Simulation summary

formula; space group; system; method; remark; result
ferroelectric orthorhombic HfO2; -; Ti–Zr complex (TiHf–ZrHf), charge -2, spin 1, about C1 symmetry, nucleus: Ti with 7 O at 2.15 to 2.40 Å, part of the defect and with the most spin; DFT-HSE06; "transition-metal guests' couplings missed their lab check; much of the isotropic part may be the PAW potential's error; the electron may be partly the host's own; the orbital term is left out, and may be large"; ⁴⁷Ti isotropic hyperfine coupling constant 41.9 MHz
rutile TiO2; #136; W-on-Ti substitution (WTi), net spin moment: 0 μB for charge +2, 1 μB for charge +1; HISS; "depends on the cell's size; the host also self-traps holes; such values missed their lab check"; vertical transition energy for radiative hole capture, initial charge state +1 2.26 eV
N2H4 adsorbed on Ru(0001) precovered with 2.0 CH2CHCHCH2 per nm²; -; 1.02 nm² cell; rev-vdW-DF2; this method missed its lab check on clean surfaces; "ΔE_ads (negative for stable adsorption) -1.20 eV; ΔΔE_ads vs. clean surface (positive = weaker binding) 0.53 eV"
corundum (Al2O3); -; Ni interstitial (Ni_i), charge +3, spin 1/2, about Ci symmetry, nucleus: O with 1 Ni at 1.85 Å and 4 Al at 1.92 to 2.20 Å, 1.85 Å from the atom with the most spin, mean of 2 alike; DFT-HSE06; -; "¹⁷O isotropic hyperfine coupling constant -10.3 MHz; anisotropic part b of the ¹⁷O hyperfine interaction (A∥ = a_iso + 2b) -0.64 MHz; ¹⁷O quadrupole coupling constant -4.81 MHz; η_EFG 0.63; site spin magnetisation (Voronoi-cell integration) -0.008 electrons; l = 0 projected spin population in the atom's PAW sphere 0.001 electrons"
reaction (MeCp)* → cyclo[C(CH2)CHCHCHCH]* + H* on Al-terminated D023-ZrAl3(110); -; -; rev-vdW-DF2; this method missed its lab check; ETS − EIS, with the adsorbed reactant as initial state 1.28 eV
monoclinic ZrO2; P21/c; Hf on Zr's site next to Ta on Zr's site, charge 0, spin 1/2, about C1 symmetry, nucleus: Zr with 7 O at 2.05 to 2.29 Å, 3.44 Å from the atom with the most spin; DFT-HSE06; not checked against measurements; "⁹¹Zr nuclear quadrupole coupling constant (NQCC) -22.5 MHz; η_EFG 0.13"
isolated Hf adatom on clean β-Si3N4(0001); -; -; rev-vdW-DF2; "the same calculation in r2SCAN+rVV10 missed its lab check on metal adatoms; the adatom is metastable, as it's lower once it enters or rearranges the surface; the surface is metastable, as it has a lower form"; adatom binding energy relative to the free atom (negative = bound) -8.175 eV
hydroxylated β-Ga2O3(010), with 5.8 terminal OH and 5.8 bridging OH per nm²; -; "surface Ga atom (bonded to 5 O, and to O of the adsorbate; 1.7 Å below the adsorbate-free surface's top heavy atom) beside the adsorbed product of the step O-Sn(NMe2)3* + H2O → O-Sn(NMe2)2(OH)* + HNMe2 (earlier: Sn(NMe2)4 binds at O-H and loses NMe2 as HNMe2), coverage 0.73 per nm²"; r2SCAN+rVV10; the product may have lower forms; "smallest bond length d(Ga–O) 1.93 Å; longest Ga–O bond length 2.08 Å; Ga–O(ads) bond length 2.01 Å"
Si–H hydrolysis step for Si(SiH3)2(OH)-H in water, facilitated by H3PO4 (silicon cluster model); -; 1 M etchant, 3 more waters treated explicitly, associative channel; PBE0-D3(BJ)/SMD//B3LYP-D4; this method missed its lab check; "Gibbs energy change ΔG for forming the prereaction complex from the separated reactants at 25 °C 10.6 kJ/mol; G(TS1) − ΣG(isolated reactants) at 25 °C (Si–O bond formation and 2 H transfers) 92.8 kJ/mol; G_rel of the 1st intermediate (adduct, T = 25 °C, referenced to separated reactants) 84.0 kJ/mol; Gibbs free energy of the second intermediate (adduct) relative to the separated reactants at 25 °C 96.3 kJ/mol; ΔG_TS3 relative to the separated reactants, Si-H cleavage coupled to H transfer, 25 °C 93.0 kJ/mol; ΔG(separated reactants → product complex) at 25 °C -47.7 kJ/mol"
Hf(NEtMe)4 adsorbed on Si(100)-(2×1), with one F on each dimer atom; -; molecular adsorbate, areal density 0.42 nm⁻²; r2SCAN+rVV10; "partly dissociated, with a bond stretched by over 18%; at best metastable, as a reacted form is lower in r2SCAN+rVV10"; "minimum Hf-F distance between adsorbate Hf and surface F 2.24 Å; minimum N-Si distance between adsorbate N and surface Si 1.85 Å; largest change in d(Hf–N) from the free to the adsorbed molecule 0.406 Å; largest change in d(C–N) from the free to the adsorbed molecule 0.052 Å; largest change in d(C–H) from the free to the adsorbed molecule -0.016 Å"
BH3 adsorbed on the Rh(100) surface; -; -; rev-vdW-DF2; -; "ZPE change on adsorption -0.07 eV; Bader net charge Q_ads -0.07 e; Δφ on adsorption at 1.16 nm² per adsorbate -0.10 eV; highest-frequency harmonic mode of the adsorbate 1616 cm-1"
bixbyite In2O3; Ia-3; Ge on In's site next to Zn on In's site, charge +1, spin 1/2, on the In site with 6 O at a mean 2.18 Å and the In site with 6 O at a mean 2.19 Å, about C1 symmetry, nucleus: In with 6 O at 2.11 to 2.43 Å, 2.43 Å from the atom with the most spin; DFT-HSE06; "a lower, rearranged state exists; the isotropic part lacks core polarization"; "Fermi contact hyperfine parameter a of ¹¹⁵In -212 MHz; axial component of the ¹¹⁵In hyperfine tensor, (A∥ − a_iso)/2 2.47 MHz"
the reactant complex of the gas-phase protolysis Hf(OH)F3 + H2O → Hf(OH)2F2 + HF; -; singlet; r2SCAN-D4//ωB97X-D3(BJ); not checked against measurements; H(298 K) − ΣH(free reactants, 298 K) -69.0 kJ/mol
hydroxylated α-cristobalite SiO2(101) (single silanols, 4.9 OH/nm²); -; "reaction O-InMe2* + H → O-InMe* + CH4 (ligand's removal by a hydrogen atom; following O-H* + InMe3 → O-InMe2* + CH4; the grafted In is bonded to one O and one OH of the surface), A_cell = 1.63 nm²"; r2SCAN+rVV10; -; "ΔZPE‡ relative to the separated reactants 0.07 eV; zero-point vibrational energy (ZPVE) correction to the energy of reaction, from separated reactants to separated products 0.21 eV"
gas-phase dissociation Pt(CO)2(NMe3) → Pt(CO)2 + NMe3; -; -; PBE0-D3(BJ)//ωB97X-D3(BJ); not checked against measurements; energy required to break the bond at T = 0 K 0.65 eV
AlMo3; #223; Cr3Si-type crystal, [100] tensile test, cell otherwise free to relax; DFT-r2SCAN; past the first instability in r2SCAN; E_strain at tensile strain ε = 35% 991.6 meV atom⁻¹
hydroxylated wurtzite ZnO(0001) (5.6 bridging OH/nm²); -; "surface Zn atom (bonded to 4 O; 1.3 Å below the adsorbate-free surface's top heavy atom; one of 2 alike) beside reacted HCl (split into Cl (on Zn) and H (on O)), surface coverage 0.92 nm⁻²"; r2SCAN ΔSCF on r2SCAN+rVV10 geometries; "its lab check passed, but had no case like this; the slab has an unscreened polarization field; the slab's own field lowers the top's lines by roughly 0.2 eV against the substrate's; its calibration, in a metal, may not carry over; other products may be lower"; binding energy Eb of the zinc 2p3/2 level with respect to the vacuum level of the surface without adsorbates (calibrated to one measured line) 1024.57 eV
SiC; P63mc; P on Si's site at the Si core of the Frank partial of vacancy type, 4H polytype, Burgers vector 1/4[0001], line along ⟨11-20⟩, fault plane (0001), lowest core structure found, one defect per 12.3 Å of line; DFT-r2SCAN; -; "shortest bond length of P at the dislocation core in the +1 charge state 1.81 Å; Löwdin Q(P), core site, charge state +1 0.93 e; distance of the lowest-energy site from the dislocation core centre, charge state +1 2.7 Å; ΔV/V (Voronoi) of its most favorable site in the clean core (q = +1) 15.4 %"
amorphous Ga-Zn-O with Ga:Zn = 1:2; -; "Ga atom (neighbours O at 1.81, 1.82, 1.88 and 1.90 Å; nearest metal Zn at 2.78 Å; 4.67 Å from the defect) at an O vacancy holding one H (charge 0; as H on metal; the missing O was bonded to 2 Ga and 1 Zn; nearest metals Zn at 1.7 Å, Ga at 2.1 Å, Ga at 2.1 Å, Ga at 3.4 Å and Zn at 3.4 Å)"; LAK on r2SCAN geometries; "a learned potential made the glass; it may ionize in a larger cell; this form is never the stable one in HSE06"; "site-projected s spin magnetisation (PAW sphere) 0.002 electrons; α minus β p-electron population in the atom's PAW sphere 0.002 electrons; atomic d spin population ρd within the PAW radius 0.001 electrons"
HfO2(-111) (monoclinic, fluorinated surface, 18.3 F/nm²); -; "reaction Hf(OCH3)* + 3 F* → Hf vacancy + HfF3(OCH3)(g) at a top Hf atom (originally bonded to 6 F; already out on the surface, 6.3 Å from its lattice site), after surface restructuring, in a cell of 1.31 nm²"; r2SCAN+rVV10; "not checked against measurements; includes a rearrangement of the surface; the surface has many rebuilt forms, and lower ones may exist; the surface is metastable, as it has a lower form"; ΔE_des of the etch product 2.95 eV
a-In–Ga–Zn–O with cation ratio In:Ga:Zn = 1:2:1; -; "Zn atom (bonded to 4 O and 1 H; to 4 O without the defect; 2.09 Å from the defect) at interstitial H (charge -1; as H on metal; nearest metals Ga at 1.6 Å, Zn at 2.1 Å, In at 2.8 Å, Zn at 3.0 Å and Zn at 3.2 Å)"; HSE06 on r2SCAN geometries; "such values missed their lab check; a learned potential made the glass; usually not the lowest form at this charge"; ⁶⁷Zn NMR quadrupolar coupling parameter C_Q 18.7 MHz
a Si dangling bond (backed by three N) with Al in place of the Si near the interface of Si3N4 on the polar faces of Al0.25Ga0.75N; -; 1.0 Å into the amorphous Si3N4 from interface 2, the N face, (000-1), of Al0.25Ga0.75N against Si3N4; DFT-r2SCAN; "one site in one model; not checked against measurements"; passivation reaction energy (negative if exothermic) exchanging atoms with fcc Al and Si (Fermi level at mid-gap of Al0.25Ga0.75N) -0.80 eV
α-AlF3(01-12) at its sixfold site; -; ligand transfer F* + BBr3 → Br* + BFBr2, which hands Br to a top Al atom (originally bonded to 6 F), 1.92 nm² cell; RPBE//r2SCAN+rVV10; r2SCAN+rVV10 missed its lab check on barriers; "activation energy from the adsorbed state 0.40 eV; transition-state energy relative to the separated reactants 0.63 eV; reverse barrier from the adsorbed products 0.65 eV"
gaseous OsMe2; -; name: dimethylosmium; binary-encounter-Bethe (BEB) theory on G0W0 levels//ωB97X-D3(BJ); not checked against measurements; "total ionisation cross section σ_ion for 8 eV electrons 0.181 Å²; total ionisation cross section σ_ion for 10 eV electrons 1.12 Å²; total ionisation cross section σ_ion for 12 eV electrons 2.27 Å²; total ionisation cross section σ_ion for 15 eV electrons 4.24 Å²; total ionisation cross section σ_ion for 20 eV electrons 7.60 Å²; total ionisation cross section σ_ion for 30 eV electrons 11.7 Å²"
cubic Y2O3; #206; Ni-on-Y substitution (NiY), charge 0, spin 1/2, on the Y site with 6 O at a mean 2.28 Å, about Ci symmetry, nucleus: O with 1 Ni at 2.00 Å and 3 Y at 2.34 to 2.35 Å, 2.0 Å from the atom with the most spin, mean of 2 alike; r2SCAN on HSE06 geometries; -; "¹⁷O quadrupole coupling constant -5.98 MHz; site spin magnetisation (Voronoi-cell integration) -0.043 electrons"
a single C adatom on monolayer WS2; -; -; r2SCAN+rVV10; "this method missed its lab check on barriers; assumes that the spin changes freely along the path"; adatom migration barrier for hopping in the most favourable direction 0.753 eV
hexagonal GeO2; -; Y–H complex (Y_Ge–H_i), charge 0, atom: O with 1 Ge at 1.71 Å and 1 Y at 2.07 Å, 2.1 Å from the defect; HSE06 ΔSCF on r2SCAN geometries; such values missed their lab check; ΔEB(O 1s) relative to the perfect crystal -1.57 eV
the aqueous cleavage of the Si-O bond of Si(OH)3-OPO(OH)2 (a cluster model of phosphosilicate glass) by HF2⁻ with NH4⁺; -; 3 further explicit waters, etchant at 1 mol/L, its parts already together, associative path; ωB97M-V/C-PCM//B3LYP-D4; "this method missed its lab check; the change with temperature is unreliable"; log10 of the Eyring rate constant per bond (s⁻¹) at 80 °C and 1 M preassociated etchant 7.5
antipolar orthorhombic (Pbca) HfO2 with In on 6.25% of the cation sites and compensating vacancies on 1.56% of the O sites; -; clamped to the polar phase's (111) plane at 0% biaxial strain, in its own lowest orientation, one quasi-random Hf30In2O63 cell; DFT (LDA); not checked against measurements; "smallest pseudocubic lattice constant 4.972 Å; intermediate pseudocubic lattice constant 5.002 Å; longest pseudocubic lattice constant 5.184 Å"
Cd adatom on free-standing O-doped 1H-WSe2 monolayer (one upper-face Se replaced by O); -; adsorption site on approach from below; r2SCAN+rVV10; this method missed its lab check; z (mid-plane of the sheet = 0) -4.69 Å
TiC; #225; one N atom captured by the C monovacancy; PBEsol on rescaled r2SCAN geometries; "not checked against measurements; the lowest interstitial has a host atom off its site, which may take a high barrier to reach; in the undisturbed crystal it would dissolve less, bind to vacancies much more strongly and perhaps move faster"; "common logarithm of the vacancy content per matrix atom that puts half of the N in N–vacancy complexes at 100 °C -49.3; common logarithm of the vacancy content per matrix atom that puts half of the N in N–vacancy complexes at 400 °C -26.9; common logarithm of the vacancy content per matrix atom that puts half of the N in N–vacancy complexes at 800 °C -16.4"
a-In–Ga–Zn–O with cation ratio In:Ga:Zn = 2:1:3; -; "O atom (neighbours Zn at 1.91 Å (which has 4 O), Zn at 1.91 Å (4 O), Zn at 1.96 Å (4 O), Zn at 2.30 Å (5 O); 2.58 Å from the defect) at an O vacancy (charge +2; the missing O was bonded to 1 In and 2 Zn; nearest metals Zn at 2.2 Å, Zn at 2.3 Å, In at 2.4 Å, Zn at 3.1 Å and In at 3.1 Å)"; LAK with a full core hole on r2SCAN geometries; "such values missed their lab check; a learned potential made the glass"; "O K-edge absorption onset shift relative to the same atom without the defect -0.40 eV; shift of the intensity-weighted mean energy of the O K-edge absorption vs. the same atom with the defect absent -0.03 eV"